With HISS+SOC, we obtain for Ba3Li2Zn (P4/mmm) a computed VBM–CBM gap of 0.0 eV.

Calculations on Al2HfMgN4 (P2/m) with r²SCAN yield a mass per unit volume of 6.721 g/cm³, a ⟨dNN⟩ of 2.074 Å, an a-axis lattice constant of 5.168 Å, a lattice parameter b of 3.042 Å, a length of lattice vector c of 5.184 Å and a cell angle beta (conventional cell) of 108.5 °.

Calculations on PtSi3Sr (I4mm) with HSE yield an average volume per atom of 18 Å^3/atom.

Calculations on ordered Ba0.5Ca0.5SnTe2 (P2/m) with r²SCAN yield an electron effective mass m* of 0.23 m_0.

With r²SCAN, we obtain for Li2MgSnSe3S (P1) an average volume per atom of 25 Å^3/atom.

With DD-PBE0, we obtain for Al2GaP3 (P3m1) (pressure: 4 GPa) a computed VBM–CBM gap of 2.1 eV.

Calculations on BeO2Rb2 (I4/mmm) with MACE-MPA-0 (machine-learned potential) yield an elastic constant C44 of 3.71 GPa, a Poisson's ratio νH in the Hill approximation of 0.342, a longitudinal sound velocity vl (polycrystalline) of 3.265 km s⁻¹, a polycrystalline transverse sound velocity of 1.598 km s⁻¹ and a Debye temperature from elastic constants of 190.7 K.

With r²SCAN, we obtain for F6SrZn2 (C2/m) an electron effective mass m* of 0.55 m_0.

Calculations on LaZr3 (Cmmm) with HSE yield an average volume per atom of 26 Å^3/atom.

With MACE-MPA-0 (machine-learned potential), we obtain for AlCu2W (P4mm) a G_Hill of 60.98 GPa, a Young's modulus E in the Hill approximation of 165.2 GPa, an elastic constant C11 of 305.7 GPa, an elastic constant C12 of 156.7 GPa, an elastic constant C13 of 170.0 GPa and an elastic constant C33 of 180.3 GPa.

With HSE, we obtain for AsBa2BiCd (Cmc21) a formation energy per atom of -1.0 eV per atom.

With WC, we obtain for MgNa2Se4Zr (P2/m) (+1% equibiaxial strain in (010)) a computed VBM–CBM gap of 0.6 eV.

Calculations on B4HfV (Pmma) (superlattice period 2 + 2) with r²SCAN yield a mass per unit volume of 8.478 g/cm³, a ⟨dNN⟩ of 1.952 Å, an a-axis lattice constant of 3.072 Å, a lattice parameter b of 3.289 Å, a length of lattice vector c of 10.57 Å and a mean separation ⟨d⟩ between vanadium and its 12 closest neighbors of 2.391 Å.

With HSE, we obtain for VTlF3 (Pm-3m) a net magnetization of 0.0 μB per atom.

Calculations on ordered Ga0.75Al0.25Sb (Amm2) with r2SCAN-L yield an average volume per atom of 29 Å^3/atom.

Calculations on Cl4LiY (C2/m) (+1% uniaxial deformation along [010]) with HSE06+BSE yield an EB of the lowest-lying direct exciton of 1.235 eV and a n at 589 nm including e–h interaction of 1.880.

Calculations on NiAuIn2 (P4/mmm) (at 10 GPa) with HSE (remark: doubtful: it relaxed to a cell whose proportions differ from the given one's by over 8%) yield a lowest zone-center optical phonon frequency (negative if imaginary) of 78.22 cm-1.

With MACE-MPA-0 (machine-learned potential), we obtain for GePdPtSi (Pmn21) a bulk modulus K of 143 GPa.

Calculations on HfPtNiCu (Pmmm) with HSE yield a computed VBM–CBM gap of 0.0 eV.

Calculations on Pt (Fm-3m) (+2% uniaxial deformation along [001]) with GGA-PBEsol yield a basal-plane ρe-ph at 300 K of 8.034 uOhm cm, a phonon contribution to the c-axis resistivity at 300 K of 7.816 uOhm cm, an electron-phonon interaction constant lambda of 0.539 and an electron mean free path at 300 K of 5.826 nm. Measurements on unstrained Pt (Fm-3m) find a resistivity of 10.6 μΩ cm (bulk) and an electron–phonon coupling constant of 0.6 (empirical, from tunnelling, Tc and specific heat). Measurements on unstrained Pt (face-centered cubic, Fm-3m) find a resistivity of 10.6 μΩ cm.

With PET-OMat-S (machine-learned potential), we obtain for Sc2Sn (I4/mmm) (remark: doubtful: it relaxed to a cell whose proportions differ from the given one's by over 8%) an average volume per atom of 23 Å^3/atom.

With GGA-PBEsol, we obtain for Al3GaTe4 (Pm-3m) a formation energy per atom of -0.2 eV per atom.

With MACE-MPA-0 (machine-learned potential), we obtain for CuIr (Pm-3m) a G_Hill of 65.76 GPa, a Young's modulus E in the Hill approximation of 180.1 GPa, an elastic constant C11 of 250.8 GPa, an elastic constant C12 of 219.1 GPa, an elastic constant C44 of 151.6 GPa and a Poisson's ratio νH in the Hill approximation of 0.369.

Calculations on As2BeIn2P2Sn (C2) (pressure: 3 GPa) with HSE yield a computed Eg (direct) of 1.432 eV.